{"compound": "GaV4MgC2", "space_group": "P-6m2", "system": "neutral carbon vacancy, 32-atom simulation cell", "method": "DFT-HSE06", "density of states within about 0.4 eV of the Fermi level [states/eV per atom]": 0.505}
{"compound": "AlMo5Nb6", "space_group": "Immm", "method": "optB88-vdW", "density of states within about 0.4 eV of the Fermi level [states/eV per atom]": 0.653}
{"compound": "AlB2-type TiB2", "space_group": "P6/mmm", "system": "Cd substituting for Ti, 1 in 8", "method": "rMS-RPBEl", "density of states within about 0.4 eV of the Fermi level [states/eV per atom]": 0.175}
{"compound": "Ga9Zr2Y", "space_group": "P4/mmm", "system": "tantalum replacing zirconium, 1-in-4 replacement", "method": "DFT (LDA)", "density of states within about 0.4 eV of the Fermi level [states/eV per atom]": 0.394}
{"compound": "Al5NiTi", "space_group": "R3m", "system": "tantalum replacing titanium, 1-in-4 replacement", "method": "DFT-HSE06", "density of states within about 0.4 eV of the Fermi level [states/eV per atom]": 0.366}
{"compound": "Ti2ZrN4", "space_group": "Cmcm", "system": "antimony replacing titanium, with 25% antimony", "method": "r2SCAN+D3(BJ)", "density of states within about 0.4 eV of the Fermi level [states/eV per atom]": 0.126}
{"compound": "Y5SiSe5", "space_group": "P-1", "method": "DFT-PBEsol", "remark": "doubtful: it relaxed to a cell whose proportions differ from the given one's by over 8%", "density of states within about 0.4 eV of the Fermi level [states/eV per atom]": 0.206}
{"compound": "InAu2Pd", "space_group": "I-4m2", "system": "neutral gold vacancy (site 2 of 2), 32-atom simulation cell", "method": "DFT-HSE06", "density of states within about 0.4 eV of the Fermi level [states/eV per atom]": 0.273}
{"compound": "ScHCl", "space_group": "R-3m", "system": "neutral chlorine interstitial, 24-atom simulation cell", "method": "r2SCAN+D3(BJ)", "density of states within about 0.4 eV of the Fermi level [states/eV per atom]": 0.319}
{"compound": "MoW5N6", "space_group": "P3m1", "system": "neutral tungsten vacancy (site 5 of 5), 48-atom simulation cell", "method": "DFT-r2SCAN", "density of states within about 0.4 eV of the Fermi level [states/eV per atom]": 0.582}
{"compound": "AlCuCa", "space_group": "I4/mmm", "method": "DFT-r2SCAN", "density of states within about 0.4 eV of the Fermi level [states/eV per atom]": 0.343}
{"compound": "Cd2Ge", "space_group": "Fm-3m", "method": "LDA (VWN)", "density of states within about 0.4 eV of the Fermi level [states/eV per atom]": 0.289}